Calculated properties

* interstitial H near SiO₂ on Si-strained Si₀.₇₅Ge₀.₂₅(001), depth 8.3 Å in Si₀.₇₅Ge₀.₂₅ from interface 1, 1 Ge + 1 Si neighbours for q = +1, 1 Si for q = -1: HISS (remark: one site in one model; shallow levels aren't counted) q(E_F = E_VBM), Si₀.₇₅Ge₀.₂₅ 1 e, lowest-energy charge state with the Fermi level at the Si₀.₇₅Ge₀.₂₅ CBM -1 e